Ti2TaHfSi4 (Pmmm) was studied in DFT (r2SCAN), where its mean density of states in a window of roughly ±0.2 eV centred on EF equals 0.511 states/eV per atom.
tetragonal Pt2Si was studied in WC, where its mean density of states in a window of roughly ±0.2 eV centred on EF equals 0.249 states/eV per atom and its average vF equals 10.49 10⁵ m/s.
Within PW91, rutile MoO2 (P42/mnm) (remark: doubtful) is found to have a mean density of states in a window of roughly ±0.2 eV centred on EF of 0.503 states/eV per atom and a spin polarization near the Fermi level of 32.68 %.
Within SCAN, Co2RhPt (R-3m) is found to have a mean density of states in a window of roughly ±0.2 eV centred on EF of 1.068 states/eV per atom, an average vF of 3.572 10⁵ m/s, a spin polarization near the Fermi level of -67.79 % and a max. atomic spin moment ms of 2.139 μB.
Within DFT-PBE, Al2NiCo (P4/mmm) (applied [100]–[001] shear of +3%) is found to have a mean density of states in a window of roughly ±0.2 eV centred on EF of 0.461 states/eV per atom, an average vF of 4.855 10⁵ m/s, a spin polarization near the Fermi level of 19.35 %, a max. atomic spin moment ms of 0.522 μB, a strain energy per atom of 4.227 meV per atom and a τ_shear of 3.771 GPa.
Within DFT-PBE, V6FePd (Pm-3) is found to have a mean density of states in a window of roughly ±0.2 eV centred on EF of 0.848 states/eV per atom.
Ca2O (R-3m) (at the lattice parameters of Ca2N) was studied in PBE+D3(BJ), where its mean density of states in a window of roughly ±0.2 eV centred on EF equals 0.466 states/eV per atom, its average vF equals 2.836 10⁵ m/s, its intraband plasma frequency ωp (isotropic average) equals 2.185 eV, its basal-plane Drude plasma energy ħω_p equals 2.298 eV, its bare c-axis plasma frequency ωp,c equals 1.939 eV and its mean ρ0 × λ over crystal directions equals 36.25 10⁻¹⁶ Ω m².
PbZr3Hf2 (P-6m2) (at the lattice parameters of Hf2Zr3Ga) was studied in DFT-PBEsol, where its mean density of states in a window of roughly ±0.2 eV centred on EF equals 0.719 states/eV per atom.
Zr5CN4 (R-3m) (at 4 GPa) was studied in DFT-PBEsol, where its mean density of states in a window of roughly ±0.2 eV centred on EF equals 0.321 states/eV per atom.
Within DFT-PBE, FeNiLuO4 (R3m) ((0001) plane strained biaxially by -2%) is found to have a mean density of states in a window of roughly ±0.2 eV centred on EF of 0.568 states/eV per atom, a spin polarization near the Fermi level of -81.36 %, a max. atomic spin moment ms of 2.611 μB, a strain energy per atom of 6.569 meV per atom and a mean in-plane stress (negative in compression) of -4.665 GPa.
Within PBE+D3(BJ), PdTe2 (P-3m1) is found to have a mean density of states in a window of roughly ±0.2 eV centred on EF of 0.482 states/eV per atom, an average vF of 6.790 10⁵ m/s, a Hill shear modulus of 31.79 GPa, a Young's modulus (Voigt–Reuss–Hill average) of 83.25 GPa, an elastic stiffness coefficient c11 of 127.2 GPa and an elastic stiffness coefficient c12 of 52.87 GPa.
ZrCrCN (R3m) ((0001) plane strained biaxially by -0.5%) was studied in r²SCAN+rVV10 (remark: not the ground state), where its mean density of states in a window of roughly ±0.2 eV centred on EF equals 0.259 states/eV per atom, its average vF equals 4.026 10⁵ m/s, its spin polarization near the Fermi level equals 53.74 % and its max. atomic spin moment ms equals 2.748 μB.
PtCoSTe (R3m) was studied in vdW-DF-cx, where its mean density of states in a window of roughly ±0.2 eV centred on EF equals 0.867 states/eV per atom and its average vF equals 3.484 10⁵ m/s.
Within DFT-PBE, Ni2ScSi2 (I4/mmm) is found to have a mean density of states in a window of roughly ±0.2 eV centred on EF of 0.681 states/eV per atom.
In2NAs (P3m1) was studied in DFT-PBEsol, where its mean density of states in a window of roughly ±0.2 eV centred on EF equals 0.190 states/eV per atom and its average vF equals 3.888 10⁵ m/s.
Within DFT-PBEsol, B2 AuMg is found to have a mean density of states in a window of roughly ±0.2 eV centred on EF of 0.271 states/eV per atom, an average vF of 13.05 10⁵ m/s and a temperature of fusion (T_fus) of 1353 K. When it is measured, the melting point is 1160 °C, or 1433 K (thermal analysis).
Ru2NiGe2Si (P3m1) was studied in DFT-PBEsol, where its mean density of states in a window of roughly ±0.2 eV centred on EF equals 0.961 states/eV per atom.
NbTiCSi (R3m) (P = 5 GPa) was studied in DFT-PBE, where its mean density of states in a window of roughly ±0.2 eV centred on EF equals 0.597 states/eV per atom and its average vF equals 4.158 10⁵ m/s.
Within rev-vdW-DF2, Mo3ZrN4 (P-3m1) (P = 9 GPa) is found to have a mean density of states in a window of roughly ±0.2 eV centred on EF of 0.378 states/eV per atom.
Within PBE+D3(BJ), Bi2K (Fd-3m) ((001) plane strained biaxially by +2.4%) (remark: doubtful) is found to have a mean density of states in a window of roughly ±0.2 eV centred on EF of 0.596 states/eV per atom.
AlCoTaTi (Pmmm) (applied [001]–[100] shear of +1.12%) was studied in DFT-PBE, where its mean density of states in a window of roughly ±0.2 eV centred on EF equals 1.045 states/eV per atom, its average vF equals 3.391 10⁵ m/s, its strain energy per atom equals 0.290 meV per atom and its τ_shear equals 0.563 GPa.
Within DFT-PBEsol, VGaCGe (R3m) is found to have a mean density of states in a window of roughly ±0.2 eV centred on EF of 0.721 states/eV per atom, an average vF of 2.731 10⁵ m/s, a spin polarization near the Fermi level of 22.20 % and a max. atomic spin moment ms of 0.309 μB.
Zr (Ibam) was studied in DFT-PBEsol, where its mean density of states in a window of roughly ±0.2 eV centred on EF equals 1.047 states/eV per atom and its structural energy difference ΔE relative to the bcc phase equals -53.83 meV per atom.
Within DFT (LDA), NaZn2 (P6/mmm) is found to have a mean density of states in a window of roughly ±0.2 eV centred on EF of 0.343 states/eV per atom.